formula & case & functional & length of the new Si-As bond in the product (shorter of two) [Å] & length of the new Si-As bond in the product (longer of two) [Å] \\
\hline
clean GaAs(111)B-2×2 & reaction Si2H6(g) → SiH3* + SiH3* (dissociative adsorption) at two atoms of one trimer (bare As and bare As), 1.66 nm² cell & r2SCAN+rVV10 & 2.36 & 2.38 \\